amorphous SiO₂ film surface with an areal OH density of 4.1/nm², reaction O-H* + Hf(MeCp)2Me(OMe) → O-Hf(MeCp)2Me* + MeOH (Hf(MeCp)2Me(OMe) = methoxo(methyl)bis(methylcyclopentadienyl)hafnium) at a full inhibitor layer of trimethoxy(propyl)silane (bound by Si(nPr)(OMe)3 + H* → SiC5H13O2* + CH4O; 2.8 per nm²), less one molecule per cell,, cell footprint 1.45 nm², gas pressure set to 10 Pa; transition-state theory on HSE06-D3(BJ)//r2SCAN+rVV10 (remark: not checked against measurements; a spectator ligand has slipped on or left its metal; one patch of a glass that a learned potential made; the slab has a lower form; with estimated vibrations); log10 of the reverse rate constant in s⁻¹ at 250 °C 10.5
oxygen vacancy in amorphous In–Ga–Zn–O (In:Ga:Zn = 2:1:1), simulation cell of 171 atoms, sample ID 2; HISS + transition-state theory with r2SCAN prefactors (remark: a learned potential made the glass; not checked against measurements; corrected for the glass's own relaxation); log10 D (cm²/s) at 100 °C, q = +2 -13.7; log10 D (cm²/s) at 200 °C, q = +2 -11.1; log10 D (cm²/s) at 300 °C, q = +2 -9.5; log10 D (cm²/s) at 400 °C, q = +2 -8.5
selenium–hafnium neutral-atom pair in isolation, lowest electronic state found, unrestricted calculation; scalar-relativistic r2SCAN; ⟨S^2⟩ at 0.35 Å separation 0.00; ⟨S^2⟩ at 0.4 Å separation 0.00; ⟨S^2⟩ at 0.45 Å separation 0.00; ⟨S^2⟩ at 0.5 Å separation 0.00; ⟨S^2⟩ at 0.6 Å separation 0.00; ⟨S^2⟩ at 0.7 Å separation 0.00
zinc-blende AsGa, (V_Ga + Hᵢ) complex, charge 0, spin 1, about Cs symmetry, nucleus: As with 3 Ga at 2.44 to 2.46 Å, with the most spin, mean of 2 alike; HSE (remark: the ground state is unsure); quadrupole coupling constant e²qQ/h of ⁷⁵As 80.6 MHz; η 0.24; integrated spin magnetization in the atom's Voronoi volume 0.446 electrons; Ns↑ − Ns↓ in the atom's PAW sphere 0.018 electrons; p-projected spin magnetization within the atom's PAW sphere 0.230 electrons